Computed values

PtPdNi₂ in C2/m (ε_[100] = -1%, uniaxial) was studied in BLYP, where its average volume per atom equals 14 Å³ per atom.